gas-phase reaction e + CoF2(OH) → CoF(OH) + F⁺ + 2e; r2SCAN-D4//ωB97X-D3(BJ) (remark: not checked against measurements); thermodynamic threshold energy at 0 K 21.25 eV
bare TiN(100), C atom (bonded to 3 H and N; one of 6 alike) of intact adsorbed SiH(NMe2)3, coverage 0.86 per nm²; r2SCAN on r2SCAN+rVV10 geometries (remark: the hole is probably overscreened in this small cell); final-state Bader charge of C, including the core-hole charge -0.82 e; Bader electron gain ΔN of the adsorbate in response to core ionization (overestimates the transferred charge) 0.51
I atom loss from gaseous FeI(CO) to form Fe(CO); B2GP-PLYP-D3(BJ)//ωB97X-D3(BJ) (remark: not checked against measurements; a ground state's spin is unsure); dissociation energy at 0 K 3.77 eV
H interstitial in amorphous In-Ga-Zn-O (In:Ga:Zn = 1:2:1), sample #2, 171 atoms; DD-PBE0 + transition-state theory with r2SCAN prefactors (remark: a learned potential made the glass; the activation energy is too high, to judge by measurements); log D (base 10, D in cm²/s) for the +1 charge state at 100 °C -19.7; log D (base 10, D in cm²/s) for the +1 charge state at 200 °C -15.9; log D (base 10, D in cm²/s) for the +1 charge state at 300 °C -13.4; log D (base 10, D in cm²/s) for the +1 charge state at 400 °C -11.7
clean hexagonal La2O3(0001) surface, reaction La* + 3 HCl(g) + PEt3(g) → La vacancy holding 3 H + LaCl3(PEt3)(g) at a top La atom (originally bonded to 6 O), A = 1.20 nm² per surface cell; HSE06-D3(BJ)//r2SCAN+rVV10 (remark: not checked against measurements); total reaction energy per atom removed -2.42 eV
gaseous ZrCp2(OEt)2; PBE0-D3(BJ); shortest Zr–C bond distance between the central atom and a ligand 2.541 Å; longest Zr-C bond length, centre to ligand 2.569 Å; distance from the central Zr to the ligand O atom 1.958 Å; intrinsic atomic orbital partial charge on the central zirconium 1.45 e; Bader charge of the central Zr atom 2.36 e
baddeleyite (zirconium(IV) oxide), magnesium substituting for zirconium; DD-RSH-CAM (remark: this charge state isn't settled); d_min(Mg–O), q = +2 1.99 Å; off-center displacement of Mg (charge state +2) 0.39 Å; d_min(Mg–O), q = +1 2.00 Å; off-center displacement of Mg (charge state +1) 0.48 Å; d_min(Mg–O), q = 0 2.06 Å; off-center displacement of Mg (charge state 0) 0.26 Å
a-Si3N4 with 4.3 NH2/nm² and 4.3 NH/nm², MoCl5 adsorbed on a full inhibitor layer of methanesulfonic acid (bound by MeSO3H + NH2* → CH3SO3* + NH3; 3.4 per nm²), slab cell with a surface area of 1.16 nm²; transition-state theory on optB88-vdW//r2SCAN+rVV10 (remark: not checked against measurements; one patch of a glass that a learned potential made; the slab has a lower form; with estimated vibrations); log10[k_des,mol (s⁻¹)] at 250 °C 11.0; log10[k_des,mol (s⁻¹)] at 400 °C 12.8
bare AlN(10-10) surface, O atom (bonded to H and C, and to Al of the surface) of intact adsorbed acetylacetone (enol), 1.08 nm⁻² coverage; r2SCAN ΔSCF on r2SCAN+rVV10 geometries (remark: not checked against measurements; at best metastable, as a reacted form is lower); core-level O 1s binding-energy shift (relative to O bonded to H and C in gaseous Hacac) 0.20 eV; initial-state part of the O 1s shift (relative to O bonded to H and C in gaseous Hacac) 1.53 eV; final-state (screening) part of the O 1s shift (relative to O bonded to H and C in gaseous Hacac) -1.33 eV
ordinary Hf–O bond in the vicinity of the interface of amorphous HfO2 on amorphous In3GaZn2O8, 0.8 Å into the amorphous HfO2 from interface 1, total charge 0, reaction: Hf-O + H2 → Hf-H + H-O; r2SCAN + transition-state theory with a kT/h prefactor (remark: one path at one site in one model; not checked against measurements); log10 of the ZPE-corrected forward rate constant in s⁻¹ at 125 °C 6.9; log10 of the ZPE-corrected forward rate constant in s⁻¹ at 400 °C 9.6; log10 of the ZPE-corrected reverse rate constant in s⁻¹ at 125 °C 8.8; log10 of the ZPE-corrected reverse rate constant in s⁻¹ at 400 °C 10.7
copper (space group Fm-3m), diffusion of interstitial sulfur; RPBE on rescaled r2SCAN geometries (remark: not checked against measurements; the small cell strains the saddle, raising its energy); migration energy for three-dimensional diffusion excluding zero-point energy 0.54 eV; E_m for 3D diffusion (incl. r2SCAN ZPE) 0.52 eV
polar orthorhombic (Pca21) Hf0.5Zr0.5O2 with Si on 6.25% of the cation sites, stress-free, single Hf15Zr15Si2O64 special quasirandom structure, collective polarization reversal through the Pbcm intermediate with oxygen crossing the cation planes; r2SCAN+rVV10; V/N_cation at the transition state 32.81 Å^3; calculated electronic band gap (at the transition state) 4.53 eV
gaseous BeS, name: beryllium monosulfide; ωB97M-V//ωB97X-D3(BJ); S 3p component of the MO emptied upon vertical ionization 91 %; fraction of the vertically ionized orbital outside the occupied free-atom shells 9 %; RMS radius of the vertically ionized orbital 1.4 Å
the gas-phase dissociative electron attachment e⁻ + MoMeCl5 → MoMeCl4 + Cl⁻; PBE0-D3(BJ)//ωB97X-D3(BJ) (remark: not checked against measurements); thermodynamic threshold energy at 0 K -2.23 eV
single Li atom on free-standing monolayer 1H-MoS2 with one S of the top layer substituted by O; HSE06+rVV10 on r2SCAN+rVV10 geometries (remark: the same calculation in r2SCAN+rVV10 missed its lab check); adsorption energy at the most stable site, relative to the isolated atom (positive = bound) 2.37 eV; saddle-point energy for passing through, measured from the free-atom limit 2.32 eV; most favorable site energy, adatom on the perfect sheet as reference -0.44 eV; transition-state energy for passing through the sheet, relative to an adatom on the pristine sheet 4.24 eV
Si-terminated bare CoSi2(111) surface (outermost trilayer Si-Co-Si), surface Si atom (bonded to 3 Co and 3 Si, and to Cl of the adsorbate; level with the adsorbate-free surface's top heavy atom; one of 2 alike) beside reacted BCl3 (split into BCl2 (on Co and Si) and Cl (on Co and Si)), 0.91 nm⁻² coverage; RPBE ΔSCF on r2SCAN+rVV10 geometries (remark: its lab check passed, but had no case like this; other products may be lower); Si 2p3/2 core-level binding energy relative to E_F (calibrated against one experimental peak) 99.39 eV; Si 2p3/2 binding energy shift relative to the substrate peak -0.10 eV
isolated TiO2(100) slab of 8 cation layers cleaved from bulk anatase (I41/amd), 2×1 lateral supercell (A = 72 Å²), top and bottom surfaces each carrying 2 NH3; r2SCAN+rVV10 (remark: not checked against measurements); mean bond distance from surface O to its 3 nearest-neighbor cations 1.99 Å; mean Bader charge of 3-coordinate oxygen at the surface -1.23 e; average M–OH bond length for surface OH coordinated to 1 cation 1.88 Å; net Bader charge averaged over surface OH units each bonded to 1 metal ion -0.60 e
Si(110) surface with all other sites capped by H, band of the bend of SiH bonded to three Si (4 modes per cell) at the reacting site before the step SiH3* → SiH* + H2(g) (at two bonded surface atoms (Si-SiH3 and Si-H)), A_cell = 1.3 nm²; DFT (PBEsol) (remark: not checked against measurements); integrated IR absorption intensity per cell, polarised along the surface normal 1.4 km/mol
a-InGaZnO (In:Ga:Zn = 1:3:2), O atom (bonded to 2 Ga and 1 Zn; 3.42 Å from the defect) at an O vacancy (charge +2; the missing O was bonded to 1 In, 1 Ga and 1 Zn; nearest metals In at 2.2 Å, Ga at 2.5 Å, Zn at 2.7 Å, Zn at 3.0 Å and Ga at 3.8 Å); r2SCAN meta-GGA (remark: not checked against measurements; a learned potential made the glass; includes a lasting rearrangement of the glass; without the cell's charged background, about 0.2 eV higher per unit of positive charge; with the core hole its sign may differ); initial-state O 1s core-level binding energy shift relative to the O average in the defect-free film -0.64 eV; O 1s BE shift (initial state only, same atom, defective minus pristine) -0.10 eV
gas-phase dissociative electron attachment e⁻ + BEt → B⁻ + C2H5; PBE0-D3(BJ)//ωB97X-D3(BJ) (remark: not checked against measurements); thermodynamic threshold energy at 0 K 3.22 eV
dissociation of adsorbed HI into H and I adatoms on Si-terminated PtSi(011) (lattice constants b < a < c); harmonic transition-state theory on RPBE//rev-vdW-DF2 (remark: the saddle is mainly another motion than the bond's breaking); log10 k_b (s⁻¹ per site, unit coverages) at 300 °C -4.8; log₁₀ of the surface reaction probability per collision from the gas phase at 300 °C -4.4
zinc-blende Si0.5Ge0.5, cadmium substituting for silicon, chemically ordered alloy, total spin moment of 2 μ_B in the 0 charge state and 1 μ_B in the -1 charge state; DD-r2SCAN (remark: the spin is unsure; such barriers missed their lab check, and real ones can be far lower); Marcus barrier height for electron trapping at the defect with charge 0 1.92 eV; nonradiative hole capture barrier in the Marcus approximation, charge state -1 before capture 0.15 eV
amorphous GaZnO_x (Ga/Zn = 1/2), O atom (bonded to 1 Ga and 2 Zn at 1.83 to 1.93 Å), sample 1, generated by quenching, no defect introduced; HSE06 on r2SCAN geometries (remark: such values missed their lab check; a learned potential made the glass); NQCC C_Q for ¹⁷O 4.94 MHz
initially unpassivated RuAl(110) with fluorine adsorbed to an areal density of 1.0 atoms/nm², reaction F(g) → F(surface), A = 1.00 nm² per surface cell; rev-vdW-DF2//r2SCAN+rVV10 (remark: r2SCAN+rVV10 missed its lab check; r2SCAN+rVV10's magnetism here may be an artefact); avg. reaction energy, zero to current coverage -4.69 eV
conversion of the ring species cyclo[CH2CH2CH2CH2CH2CH2CH2CH]* to cyclo[CH2CH2CH2CH2CH2CH2CHCH]* with release of H* onto Rh(111); rev-vdW-DF2; length of the breaking C-H bond in the transition state 1.36 Å; imaginary frequency of the transition state (magnitude, rigid slab) 164 cm^-1; net adsorbate charge at the transition state from Bader analysis 0.05 e; zero-point energy contribution to the forward activation barrier -0.05 eV
perovskite (SrHfO3)_8 containing 1 Sr-site La and 1 O-site N, Pm-symmetry configuration, lowest in energy of those found, stress σ = 0, pseudocubic directions with c ≥ b ≥ a; DFT-LDA (remark: not checked against measurements; includes local shifts around the defects); average polar displacement of Hf along a 0.001 Å; average polar displacement of Hf along b 0.003 Å; average polar displacement of Hf along c 0.000 Å; formal-charge ionic polarization 1.4 μC cm⁻²
ZnInGaO4 (space group R3m), Re on In's site; HSE06 hybrid DFT; d_min(Re–O), q = +1 2.05 Å; off-center displacement of Re (charge state +1) 0.00 Å
a-SiO2 (4.1 OH/nm²), adsorbed product of the step O-H* + (O)2Si(SiCl3)Cl* → (O)3Si(SiCl3)* + HCl (earlier: Si2Cl6 binds at O-H and loses Cl as HCl, then the grafted group loses Cl as HCl to another O-H; SiCl3 = trichlorosilyl), 0.69 nm⁻² coverage; r2SCAN on r2SCAN+rVV10 geometries (remark: one small patch, and a learned potential made the glass; the surface is metastable, as it has a lower form; the product may have lower forms); change in the vacuum energy level from the adsorbate-free to the adsorbate-covered surface 0.16 eV
gaseous CdMe, name: methylcadmium; binary-encounter-Bethe (BEB) theory on Hartree-Fock orbitals with an ωB97M-V threshold (remark: not checked against measurements); maximum total electron-impact ionization cross section 7.88 Å²; position of the maximum in the electron ionisation cross-section 69 eV
gaseous ZrCl4(py), name: tetrachloro(pyridine)zirconium; r2SCAN-D4//ωB97X-D3(BJ) (remark: not checked against measurements); IE_v 9.65 eV; adiabatic IE 9.29 eV; VEA 1.26 eV; electron affinity (adiabatic) 1.66 eV; negative-ion vertical detachment energy 2.33 eV
TiAl (space group P4/mmm), N trapped at a vacancy of Ti, N next to 2 Al and 3 Ti; r2SCAN meta-GGA (remark: run without spin, though r2SCAN would give the crystal moments); N vibrational energy ħω (lowest of three modes, frozen host lattice) 50 meV; N LVM energy (middle of 3 modes, fixed host) 65 meV; highest N vibrational frequency ħω in the rigid-lattice approximation 70 meV
the aqueous cleavage of the Si-H bond of Si(OSiH3)3-H (a cluster model of silicon's native oxide) by water, 3 further explicit waters, in pure water, associative path; LC-ωPBE-D3(BJ)/SMD//B3LYP-D4 (remark: this method missed its lab check); Gibbs free energy of the reactant complex relative to the separated reactants at 25 °C 28.1 kJ mol⁻¹; ΔG_TS1 vs. isolated reactants (Si–O bond making plus 2 H transfers, T = 25 °C) 87.0 kJ mol⁻¹; free energy of the adduct intermediate relative to the isolated reactants at 25 °C 79.9 kJ mol⁻¹; Gibbs free energy ΔG at 25 °C of the second transition state, in which the Si–H bond breaks and hydrogen is transferred, referenced to infinitely separated reactants 112.8 kJ mol⁻¹; relative Gibbs energy of the post-reaction complex (25 °C, separated reactants as zero) -65.0 kJ mol⁻¹